Simulation summary

According to HSE12s, In$_3$As$_2$P (space group Cmc2$_1$, #36) (remark: doubtful: it includes the strain energy of another functional's geometry) has a mixing energy relative to InP and InAs in the P63mc structure of 1.584 meV per atom.
At the HSE06 hybrid DFT level, In$_6$AsP$_5$ (space group P31m, #157) (remark: doubtful: it includes the strain energy of another functional's geometry) shows a mixing energy relative to InP and InAs in the P63mc structure of 1.700 meV per atom.
According to HSE06 hybrid DFT, In$_6$As$_5$P (space group P31m, #157) (remark: doubtful: it includes the strain energy of another functional's geometry) has a mixing energy relative to InP and InAs in the P63mc structure of 1.566 meV per atom.